Simulation summary

According to PBEsol, a neutral Cu interstitial in Zn4SnSiO8 (I-4) (28-atom cell) has a largest host-atom relaxation distance of 1.377 Å.

At the LDA level, a (110)-oriented ordered Sc₀.₅Al₀.₅N surface (P4/mmm, #123) (8.6 Å film) shows a calculated band gap of 1.26 eV.

According to PET-MAD-S 1.6 (machine-learned potential), the point defect Sn_{In} in Al₂InP₃ (P3m1, #156) (under -2.4% of biaxial strain in the (0001) plane ({111} on the underlying cubic axes), 1 in 4) has a ΔE_sub of 0.72 eV.

At the PBEsol level, a (101)-oriented CoMo₂ surface (I4/mcm, #140) (3.7 Å film) shows a calculated band gap of 0.00 eV.

At the PBE level, the neutral point defect V_{In} in InAlHgS₂Se₂ (C2, #5) (35-atom cell) shows an average nearest-neighbor outward relaxation at the defect site of -0.580 Å and a largest host-atom relaxation distance of 1.033 Å.

According to r²SCAN, the neutral point defect Si_{Ir} in IrTi₃Si₄ (Pm, #6) (32-atom cell) has a density of electronic states g(E) within roughly 0.4 eV on either side of the Fermi level of 0.502 states/eV per atom.

At the PBEsol level, a (100)-oriented Cd₃SSeTe surface (Imm2, #44) (8.9 Å film) shows a CBM depth below vacuum of 4.37 eV.

According to LDA (VWN), MoTiTe₄ (P6̄m2, #187) (under +1.5% of biaxial strain in the (0001) plane) has a density of electronic states g(E) within roughly 0.4 eV on either side of the Fermi level of 0.421 states/eV per atom.

According to PBE, the neutral point defect N_{Ge} in SnGeSiN₄ (P2₁/m, #11) (28-atom cell) (remark: doubtful) has a total spin moment ms of the cell of 0.334 μ_B and a maximum local spin moment of 0.070 μ_B.

At the SevenNet-0 (machine-learned potential) level, Zn₅HgTe₆ (Cm, #8) shows a GH of 14.36 GPa, a Hill Young's modulus EH of 38.61 GPa, a VRH Poisson's ratio of 0.344, a longitudinal wave velocity of the polycrystalline aggregate of 3.218 km/s, a speed of sound (shear waves, polycrystal) of 1.567 km/s and a ΘD (elastic) of 167.6 K.

According to PBEsol, a (110)-oriented half-Heusler PtMnSb surface (8.7 Å film) has an average nearest-neighbor distance ⟨dNN⟩ of 2.591 Å, a distance between the top and bottom atomic planes of the slab of 6.890 Å and a shortest nearest-neighbor distance of 2.496 Å.

At the rev-vdW-DF2 level, an atomically thin sheet of GeIn₂Te₄ (R3̄m, #166) (1 layer) (remark: doubtful) shows a cleaving energy of 0.33 J m-2.